First-principles data

When KNiPO4·3H2O in P3 is calculated with r2SCAN+U+rVV10, the net magnetic moment is 0.00 μB per atom.
We ran r²SCAN on Cs2PoO3 in P321 and found that its net magnetic moment is 0.00 μB per atom.
When FeWCl$_{7}$ in Ama2, #40 is calculated with r2SCAN+rVV10, the net magnetic moment is 0.00 μB per atom.
When IrBr$_{2}$F$_{4}$ in C2/m, #12 is calculated with r²SCAN, the net magnetic moment is 0.00 μB per atom.
When (SOBr$_{2}$)(SO$_{2}$Cl$_{2}$) in P$\bar{1}$, #2 is calculated with r2SCAN+D4, the net magnetic moment is 0.00 μB per atom.
We ran HSEsol on K$_{4}$Ac$_{7}$Cl$_{25}$ in Pm, #6 and found that its net magnetic moment is 0.00 μB per atom.
We ran r2SCAN+rVV10 on ordered RuBr$_{2.5}$Cl$_{6.5}$ in P1, #1 (remark: the magnetic order is undecided) and found that its net magnetic moment is 0.20 μB per atom.
When ScRhPdSb in F-43m is calculated with r²SCAN, the net magnetic moment is 0.00 μB per atom.
We ran r²SCAN on Na2Sr(SO4)2 in R-3m and found that its net magnetic moment is 0.00 μB per atom.
When SrCoO$_{2}$ in I$\bar{4}$2d, #122 is calculated with r2SCAN+U, the net magnetic moment is 0.00 μB per atom.
We ran PBE0 on ilmenite-type magnesium metastannate and found that its net magnetic moment is 0.00 μB per atom.
We ran r2SCAN+U on NiAuF$_{4}$ in P2/m, #10 and found that its net magnetic moment is 0.00 μB per atom.
When sodium tetrahydridogallate in P6$_{2}$22, #180 is calculated with r²SCAN, the net magnetic moment is 0.00 μB per atom.
When Li$_{3}$Mn$_{2}$Cr$_{3}$Se$_{8}$ in P$\bar{3}$m1, #164 is calculated with r2SCAN+rVV10, the net magnetic moment is 0.56 μB per atom.
We ran r²SCAN on Hf2TcIr in Fm-3m and found that its net magnetic moment is 0.00 μB per atom.
We ran r2SCAN+rVV10 on GdScSb in P4/nmm, #129 and found that its net magnetic moment is 0.16 μB per atom.